Calculated properties

With hybrid DFT (HSE06), we obtain for C2H6ClCuSe in P21/c a computed direct gap Eg^dir of 4.13 eV and a computed band-gap energy (incl. SOC) of 4.09 eV.
With DFT (r2SCAN), we obtain for BiY₄Zn in F4̄3m a DOS at the Fermi level (SOC included) of 0.48 per eV per atom.